r²SCAN+rVV10 predicts that Pb(111) on Ti2N(110) (anti-rutile structure) has an interfacial cleavage energy of 2.28 J/m^2, a work of adhesion (capped at twice the metal surface energy) of 0.931 J/m^2, a θ<sub>c</sub> of 0 degrees and a metal–substrate distance of 1.84 Å.
r²SCAN+rVV10 with HSE06 band edges gives PbFCl-type BaHBr(001) with a fluorite CaF<sub>2</sub>(111) overlayer a valence band offset E<sub>v</sub>(film) − E<sub>v</sub>(substrate) of -4.04 eV and a conduction band offset E<sub>c</sub>(film) − E<sub>c</sub>(substrate) of 1.37 eV.
r²SCAN+rVV10 predicts that orthorhombic CaTiO<sub>3</sub>(010) on top of tetragonal HfO<sub>2</sub>(100) has a work of separation (WoS) of 1.96 J/m^2, a minimum distance across the interface d<sub>min</sub> of 1.89 Å and an interface dipole of 0.973 eV.
r²SCAN+rVV10 predicts that a W(110) coating on wolframite-type InTaO<sub>4</sub>(010) (remark: this method failed a lab check: a work of adhesion's change between two substrates) has an interfacial cleavage energy of 2.12 J/m^2, a work of adhesion (capped at twice the metal surface energy) of 2.12 J/m^2 and a θ<sub>c</sub> of 117 degrees.
r²SCAN+rVV10 predicts that CdO (Fm-3m) has a net spin moment of 0.00 μB per atom.
r²SCAN+rVV10 with HSE06 band edges gives cubic GaAs(110) with a trigonal MgI<sub>2</sub>(0001) overlayer, coincidence cell 3 a valence band offset E<sub>v</sub>(film) − E<sub>v</sub>(substrate) of -1.60 eV and a conduction band offset E<sub>c</sub>(film) − E<sub>c</sub>(substrate) of 1.23 eV.
r²SCAN+rVV10 gives Fm-3m SrF2(110) on R-3c AlF3(10-14), fit 3 a work of separation (WoS) of 0.810 J/m^2, a minimum distance across the interface d<sub>min</sub> of 1.73 Å and an interface dipole of -2.65 eV.
r²SCAN+rVV10 predicts that bcc K(110) on top of fluorite-type PtIn<sub>2</sub>(110) has a work of separation (WoS) of 1.01 J/m^2, a minimum distance across the interface d<sub>min</sub> of 3.09 Å and a contact potential difference V<sub>CPD</sub> of -2.00 eV.
r²SCAN+rVV10 gives trigonal SrSb<sub>2</sub>O<sub>6</sub>(10-12) on top of cubic In<sub>2</sub>O<sub>3</sub>(100) a minimum distance across the interface d<sub>min</sub> of 1.94 Å.
r²SCAN+rVV10 gives a RuAl(110) coating on rhombohedral perovskite-type LaAlO<sub>3</sub>(11−20) (remark: this method failed a lab check: a work of adhesion's change between two substrates) an interfacial cleavage energy of 1.65 J/m^2, a work of adhesion (capped at twice the metal surface energy) of 1.65 J/m^2 and a θ<sub>c</sub> of 113 degrees.
r2SCAN meta-GGA predicts that the ZnS(110)/C<sub>49</sub>-TiSi<sub>2</sub> interface has a specific interfacial energy of 0.738 J/m^2.
r²SCAN+rVV10 predicts that Zr6CuSn2 (I4/mcm) has a cell volume per atom of 21.6 Å³/atom.
HSE06 hybrid DFT gives InSbO4 (I41md) (remark: or more) a smallest HSE06 direct gap between the first and second conduction bands near the band edge of 3 eV.
r2SCAN meta-GGA gives Ti<sub>6</sub>SnN<sub>3</sub> (P6<sub>3</sub>/mmc, #194) a computed energy gap of 0.00 eV.
r²SCAN+rVV10 with HSE06 band edges predicts that a cubic V<sub>3</sub>Sn(100) contact on monoclinic Zn<sub>3</sub>Mo<sub>2</sub>O<sub>9</sub>(10-2) (remark: this method failed a lab check: a barrier's change between two metals on one substrate) has a φ<sub>Bn</sub> of 1.11 eV and a φ<sub>Bp</sub> of 3.29 eV.
r²SCAN+rVV10 predicts that trigonal CaO<sub>2</sub>H<sub>2</sub>(0001) on top of cubic SrF<sub>2</sub>(111) has a work of separation (WoS) of 0.412 J/m^2, a minimum distance across the interface d<sub>min</sub> of 1.69 Å and an interface dipole of -1.14 eV.
r²SCAN+rVV10 with HSE06 band edges gives a hexagonal Co(0001) contact on cubic GaP(111)B (remark: this method failed a lab check: a barrier's change between two metals on one substrate) a φ<sub>Bn</sub> of 1.27 eV and a φ<sub>Bp</sub> of 0.945 eV.
r2SCAN meta-GGA gives TaW<sub>3</sub>C<sub>4</sub> (P-6m2, #187) a cell volume per atom of 10.7 Å³/atom.
r²SCAN+rVV10 with HSE06 band edges predicts that orthorhombic SiS<sub>2</sub>(110) with a cubic KMgF<sub>3</sub>(100) overlayer, coincidence cell 2 has a valence band offset E<sub>v</sub>(film) − E<sub>v</sub>(substrate) of -2.50 eV and a conduction band offset E<sub>c</sub>(film) − E<sub>c</sub>(substrate) of 3.42 eV.
r²SCAN+rVV10 with HSE06 band edges gives a hexagonal Dy(10-11) contact on fluorite CaF<sub>2</sub>(111) (remark: this method failed a lab check: a barrier's change between two metals on one substrate; 4f levels left out) a φ<sub>Bn</sub> of 1.86 eV and a φ<sub>Bp</sub> of 7.64 eV.
r²SCAN+rVV10 predicts that R-3m Bi(01-12) on P63mc CdSe(10-10) has a minimum distance across the interface d<sub>min</sub> of 3.13 Å and an interface dipole of -0.843 eV.
r²SCAN+rVV10 predicts that Pmmn Cu3Al(100) on F-43m AlSb(111)B (remark: this method failed a lab check: work of separation) has a work of separation (WoS) of 1.51 J/m^2.
r²SCAN+rVV10 predicts that a HfSSe/WSSe heterobilayer has an interface binding energy of 15.9 meV/Å², a d<sub>int</sub> of 3.52 Å and an interface dipole of 0.0732 eV.
r²SCAN+rVV10 gives cubic ZnSe(110) on top of rhombohedral KErS<sub>2</sub>(10-14) a work of separation (WoS) of 0.537 J/m^2, a minimum distance across the interface d<sub>min</sub> of 2.39 Å and an interface dipole of 1.19 eV.